A (100) surface slab of lanthanum vanadite (about 8 Å thick) was studied in r2SCAN (remark: not the ground state), where its ionization energy equals 3.6 eV.
B-site P (site 1 of 3) in yttrium tetraboride (space group P4/mbm, #127) (1 in 32) was studied in mBEEF, where its density of electronic states g(E) within roughly 0.4 eV on either side of the Fermi level equals 0.123 states/eV per atom.
Within r2SCAN+rVV10, MgNi4Ga3 (10-10) (space group R-3m, #166) (3.6 Å film) is found to have a density of electronic states g(E) within roughly 0.2 eV on either side of the Fermi level of 0.541 states/eV per atom.
Within PBEsol, the neutral Zn vacancy (site 1 of 2) in Zr4Zn3Al (space group P4/mmm, #123) (32-atom cell, from the pure elements) is found to have a formation energy of 2.1 eV.
Within PBEsol, the (001) surface of Zr2CuGe4 (space group Cmcm) (9.4 Å film) is found to have a workfunction of 4.3 eV.
Mg-site Rh in wurtzite magnesium telluride (space group P6_3mc, #186) (1 in 18) was studied in r2SCAN+D3(BJ) (remark: doubtful), where its calculated max. energy gap near EF equals 1.523 eV. Experimentally, undoped MgTe (β, wurtzite, P63mc) has a band gap of 3.49 eV (direct).
Pd3S2 (10-11) (space group R32, #155) (13.1 Å film) was studied in optB88-vdW, where its workfunction equals 5.0 eV.
BaSrNCl (11-20) (space group R3m, #160) (7.9 Å film) was studied in r2SCAN+D4+SOC, where its calculated Eg (direct) equals 1.260 eV.
S-site Br (next to 2 Cr and 1 Sb) in chromium antimony trisulfide (space group Pnma, #62) (1 in 24) was studied in GAM (remark: doubtful: the moment doesn't fit the electron count, so bands are partly filled on this k-mesh), where its M_tot per cell equals 24.78 μ_B and its max. atomic spin moment ms equals 3.267 μ_B.
The neutral S vacancy (site 1 of 2) in BaLaMn2S5 (space group P4/mmm, #123) (36-atom cell) was studied in HSEsol (remark: not the ground state), where its M_tot per cell equals 38 μ_B and its max. atomic spin moment ms equals 4.402 μ_B.
W substituting for Ti (site 1 of 2) in Ti2NbMo3N6 (space group R3) (1 in 8) was studied in PET-MAD-S 1.6 (machine-learned potential), where its substitutional energy equals 2.7 eV.
The neutral Sn vacancy in Ag4SnBi (space group F-43m, #216) (24-atom cell) was studied in LDA, where its density of electronic states g(E) within roughly 0.4 eV on either side of the Fermi level equals 0.356 states/eV per atom.